Calculated properties

WC run on hexagonal YAgO2 (yttrium silver oxide) (P63/mmc) finished: ΔHf = -2.45 eV per atom
PET-OMAD-S (machine-learned potential) run on cubic Li2PtCd intermetallic (F-43m) finished: ΔHf = -0.42 eV per atom
MACE-MPA-0 (machine-learned potential) run on monoclinic O7ScSi2Y (C2) finished: ΔHf = -3.37 eV per atom
WC run on In2Al2P3As (R3m) (remark: doubtful: it includes the strain energy of another functional's geometry) finished: ΔHf = -0.35 eV per atom
PET-OMat-S (machine-learned potential) run on tetragonal FePt2Pd intermetallic (P4/mmm) (remark: not the ground state) finished: ΔHf = -0.19 eV per atom
r2SCAN+rVV10 run on rhombohedral C3Hf4N (R-3m) (remark: doubtful: it includes the strain energy of another functional's geometry) finished: ΔHf = -1.47 eV per atom
MACE-MPA-0 (machine-learned potential) run on Ca3BAsO3 (P63/mmc) finished: ΔHf = -2.46 eV per atom
r2SCAN run on tetragonal KLaZr2O6 (potassium lanthanum zirconium oxide) (P4/mmm) (remark: doubtful: it includes the strain energy of another functional's geometry) finished: ΔHf = -3.54 eV per atom
PET-OMat-S (machine-learned potential) run on tetragonal LuPtCd2 intermetallic (P4/mmm) finished: ΔHf = -0.50 eV per atom
optB88-vdW run on tetragonal Mn2FeNi intermetallic (P4/mmm) finished: ΔHf = 0.05 eV per atom
PET-MAD-S 1.6 (machine-learned potential) run on orthorhombic TaW intermetallic (Imma) finished: ΔHf = -0.08 eV per atom
MACE-MPA-0 (machine-learned potential) run on trigonal C7GePb2Si6 (P3m1) finished: ΔHf = 0.37 eV per atom
PBE run on hexagonal NiAgIn intermetallic (P63/mmc) finished: ΔHf = 0.15 eV per atom
SCAN run on orthorhombic CrCoAs2 (chromium cobalt arsenide) (Pmc21) (remark: doubtful: it includes the strain energy of another functional's geometry) finished: ΔHf = -0.31 eV per atom
PBE run on trigonal Ba3Zr2HfO9 (barium zirconium hafnium oxide) (P-3m1) finished: ΔHf = -3.35 eV per atom
PBE run on orthorhombic La3N3O4Sn2 (Immm) finished: ΔHf = -1.63 eV per atom
MACE-MPA-0 (machine-learned potential) run on tetragonal Ba2RuPbO6 (barium ruthenium lead oxide) (P4/mmm) finished: ΔHf = -1.83 eV per atom
MACE-MPA-0 (machine-learned potential) run on Ta3CrC2 (P63/mmc) finished: ΔHf = -0.35 eV per atom
PET-OMat-S (machine-learned potential) run on trigonal Mg3CdZn2Te6 (magnesium cadmium zinc telluride) (P3m1) finished: ΔHf = -0.66 eV per atom
r2SCAN run on rhombohedral rubidium hexafluorophosphate (R-3) finished: ΔHf = -3.03 eV per atom
PBE run on LaBiScAlO6 (P42/m) (remark: doubtful: it includes the strain energy of another functional's geometry) finished: ΔHf = -2.82 eV per atom
vdW-DF-cx run on cubic NaCd2 intermetallic (Fd-3m) finished: ΔHf = -0.08 eV per atom [expt.: NaCd2 (γ): formation enthalpy = -35 kJ/mol, or -0.121 eV/atom]
r2SCAN run on monoclinic FeH2InO4 (Pm) (remark: not the ground state; doubtful: it includes the strain energy of another functional's geometry) finished: ΔHf = -1.48 eV per atom
PBEsol run on orthorhombic Cu6GaGe (Pmm2) finished: ΔHf = -0.08 eV per atom